At the r2SCAN+rVV10 level, the band of the antisymmetric Mo-Cl stretch of Cl bonded to Mo (one mode per cell) at the reacting site after the step O-MoCl4* + AlEt3 → O-MoEtCl3* + AlEt2Cl (earlier: MoCl5 binds at O-H and loses Cl as HCl) on α-cristobalite SiO<sub>2</sub>(101) with a single-silanol density of 4.9 nm⁻² (1.6 nm² supercell) (remark: not checked against measurements; the product may have lower forms; less sure, as it couples to atoms that were held) shows an infrared intensity (per cell, field normal to the surface) of 7.0 km/mol.